Calculated properties

Within r²SCAN on r²SCAN+rVV10 geometries, a (Sc_Al)₂ complex at the 180° domain wall lying in the (10-10) plane of wurtzite AlN (the zigzag inversion boundary IDB*, charge 0, defect at (0.333, 0.667, 0) and (0.333, -0.333, 0) of the non-polar parent's cell, one defect per 93 Å² of wall, wall moving held flat) (remark: not checked against measurements) is found to have a ΔE‡ of the domain-wall step through the defect, easier direction of 3.003 eV, a ΔE‡ of the domain-wall step through the defect, harder direction of 3.192 eV, a highest overall energy barrier for domain-wall motion past the defect in the easier direction of 3.198 eV, an overall energy barrier for the domain wall to pass the defect, harder direction of 3.235 eV and an activation energy for motion of an equal area of pristine domain wall of 3.110 eV.